Computed values

formula & space group & method & remark & energy relative to the P6/mmm phase [meV/atom] \\
\hline
cubic TiCu2 & Fd-3m & DFT (LDA) & doubtful: it includes the strain energy of another functional's geometry & 132.4 \\
tetragonal VSn & I4/mmm & PET-OMAD-S (machine-learned potential) & - & 19.64 \\